crystal; system; theory; remark; result
amorphous In-Ga-O with In:Ga = 3:1; "O atom (bonded to 2 In and 1 Ga; to 3 In and 1 Ga without the defect; 3.45 Å from the defect) at an O vacancy (charge 0; the missing O was bonded to 3 In and 1 Ga; nearest metals In at 1.9 Å, In at 2.2 Å, In at 2.5 Å, Ga at 3.1 Å and Ga at 3.5 Å)"; r²SCAN; "such values missed their lab check; a learned potential made the glass; it may ionize in a larger cell; includes a lasting rearrangement of the glass"; "oxygen-17 quadrupolar coupling C_Q 4.40 MHz; asymmetry parameter η of the electric field gradient tensor 0.50"
surface decomposition of C2H5* to CH3CH* + H* on the Al termination of Al3Ta(110); -; harmonic transition-state theory on r2SCAN+rVV10//rev-vdW-DF2; the same calculation in rev-vdW-DF2 missed its lab check on barriers; "log10 kf(200 °C) in s⁻¹ -2.6; log10 kf(300 °C) in s⁻¹ -0.1; log10 kf(400 °C) in s⁻¹ 1.8; log10 kb (s⁻¹ per site, unit coverages) at 300 °C 5.3"
Al2O3 on In0.5Ga0.5As(001) with As termination; "In atom (bonded to 4 As at 2.61 to 2.62 Å; 8.4 Å into the In0.5Ga0.5As from the interface) in a stack"; PBEsol ΔSCF on HSE06 geometries; "atoms' shifts narrowly missed their lab check; one small model of the interface; the alloy is an ordered stand-in"; "ΔBE(In 3d) vs. the In0.5Ga0.5As interior mean 0.00 eV; In 3d core-level shift in the initial-state approximation, referenced to the mean line inside the In0.5Ga0.5As 0.00 eV; core-hole screening contribution to the In 3d shift with respect to the average line in the interior of the In0.5Ga0.5As 0.00 eV"
a-InGaZnO4 model prepared by cooling at 3 K/ps; "O atom (bonded to 1 In and 2 Ga; 2.99 Å from the defect) at an O vacancy (charge 0; the missing O was bonded to 1 In and 2 Ga; nearest metals Ga at 1.7 Å, In at 1.9 Å, Ga at 2.4 Å, In at 3.3 Å and Ga at 3.4 Å)"; r²SCAN; "not checked against measurements; a learned potential made the glass; with the core hole its sign may differ"; "ΔEB(O 1s, initial state) with respect to the pristine-film O average 0.44 eV; O 1s binding energy shift without final-state effects, relative to the same atom in the absence of the defect 0.42 eV"